Simulation summary

crystal	case	theory	remark	result
a Ga vacancy with added 2 H near the interface of pseudomorphic Al0.25Ga0.75N on GaN(0001)	4.2 Å into the Al0.25Ga0.75N from interface 1, the Ga face, (0001), of GaN against Al0.25Ga0.75N	r2SCAN meta-GGA	one site in one model; this method missed its lab check	length of the N-H bond, charge -1 1.027 Å; harmonic-approximation N-H stretch wavenumber ν̃ at q = -1 3328 cm-1; N-H stretch wavenumber with anharmonic correction, charge -1 3153 cm-1; harmonic ω(N-D) at charge state -1 2431 cm-1; anharmonic fundamental N–²H stretch wavenumber, charge state -1 2338 cm-1
interstitial Na defect in the near-interface region of model 2 of the SiO₂/Si(001) stack	0.3 Å into the amorphous SiO2 from interface 1, bonded to 5 O at charge +1, Fermi level at the VBM of Si, against bcc Na	r2SCAN meta-GGA	one site in one model; not checked against measurements	E_form(q = +1) -1.90 eV